Simulation summary

Crystal	Space group	System	Method	Remark	Result
Te3V2	C2/m	atomically thin sheet, number of layers: 1	LDA	-	electronic density of states near the Fermi level (within about 0.2 eV) 0.597 states/eV per atom
beta-Ba2O4Ti	-	substitutional Se on the Ti site (Se_Ti), 1 out of 4	r2SCAN	-	unit-cell parameter a 6.068 Å; cell parameter along the b axis 7.663 Å; unit-cell edge length c 12.17 Å; average distance from the dopant site to its 4 nearest neighbors 1.974 Å; relative variation of the volume per atom 1.956 %
hexagonal La2O3	P-3m1	(10-11) surface, 11.8 Å film	PBEsol	-	ionisation energy 2.18 eV
AlF5Ta	C2/m	-	mBEEF	doubtful: the cells may differ in a second way, such as a distortion that only some of them made, so their differences needn't come from the stated change	electronic density of states near the Fermi level (within about 0.4 eV) 0.808 states/eV per atom
LaSeSn	I4/mmm	-	MVS	-	electronic density of states near the Fermi level (within about 0.4 eV) 0.399 states/eV per atom
Ba3O6W	C2/m	substitutional H on the O site (H_O) (3-fold site), 1 out of 24	r2SCAN+D3(BJ)-ATM	doubtful: it includes the strain energy of another functional's geometry	substitutional energy 4.78 eV
(10-11) Cu2MgZn4 surface	R-3m	film thickness 10.8 Å	PBEsol	doubtful: the cells may differ in a second way, such as a distortion that only some of them made, so their differences needn't come from the stated change	surface energy σ 1.05 J/m2
C3Cu2S3	P-1	substitutional Mg on the S site (Mg_S) (site 1 of 3), 1 out of 12	r2SCAN+SOC	doubtful: it includes the strain energy of another functional's geometry	substitutional energy 0.85 eV
ordered In0.8Ga0.2As0.4Sb0.6	Imm2	-	r2SCAN+D3(BJ)	doubtful: it includes the strain energy of another functional's geometry	formation energy from the elements -0.24 eV/atom
AlSb	Cm	(010) surface, 8.0 Å film	WC	doubtful	electronic density of states near the Fermi level (within about 0.2 eV) 0.177 states/eV per atom
Au8Pd2Y	C2/m	-	PBEsol	-	cell volume per atom 17.2 A^3/atom
NbTa2W5	Pmm2	-	r2SCAN+SOC	-	electronic density of states near the Fermi level (within about 0.4 eV) 0.748 states/eV per atom
(100) AsLaORh surface	P4/nmm	film thickness 6.1 Å	AM05	-	workfunction 3.22 eV
AuIn8Bi2	-	(100) film, about 8 Å thick (on the ordered crystal's own axes), with Ag for the outermost In	v2-sregTM	doubtful	electronic density of states near the Fermi level (within about 0.2 eV) 0.489 states/eV per atom
rhombohedral BaBiO3	-	substitutional Cu on the Bi site (Cu_Bi) (site 2 of 2), 1 out of 6	r2SCAN+rVV10	doubtful: the moment doesn't fit the electron count, so bands are partly filled on this k-mesh	computed widest gap in the density of states around EF 0.696 eV; computed E_gap (HOMO-LUMO) 0.000 eV
(001) FeGeO3 clinopyroxene surface	-	film thickness 5.0 Å	r2SCAN+rVV10	-	electron affinity χ 4.05 eV
NiO4P	I4_1md	-	TM	-	hole effective mass (harmonic mean over directions) 2.308 m0; max. atomic spin moment ms 0.918 Bohr magnetons
Co5Fe6Pt	P-3m1	substitutional Ru on the Fe site (Ru_Fe) (next to 8 Co and 6 Fe), 1 out of 18	r2SCAN-L	-	electronic density of states near the Fermi level (within about 0.4 eV) 0.793 states/eV per atom; spin polarisation near the Fermi level -65.10 %; cell spin magnetic moment 78.58 Bohr magnetons; max. atomic spin moment ms 2.904 Bohr magnetons
Al4O7Sr	C2/c	substitutional Hf on the Sr site (Hf_Sr), 1 out of 4	AM05	doubtful: it includes the strain energy of another functional's geometry	substitutional energy 5.05 eV
ordered In0.5Ga0.5Se0.75S0.25	Fmm2	-	PBEsol	-	formation energy from the elements -0.48 eV/atom
(111) Br6K2V surface	Fm-3m	film thickness 5.9 Å	r2SCAN	-	mean nearest-neighbour distance 2.687 Å; extent of the slab's atomic coordinates along the surface normal 2.895 Å; closest atom–atom distance 2.488 Å
ordered Hf0.5Ti1.5CN	P4/mmm	neutral vacant Ti site (Va_Ti) (next to 2 C and 4 N), vs. pure elements, 32 atoms/cell	PBEsol	-	defect formation energy 5.35 eV
S5SnTeW2	Cm	-	vdW-DF-C09	doubtful: the gap is so narrow that the bands may be inverted	average electron effective mass 1.27 m0
(001) Bi2NiO6 surface	P4_2/mnm	film thickness 4.9 Å	r2SCAN	-	workfunction 5.29 eV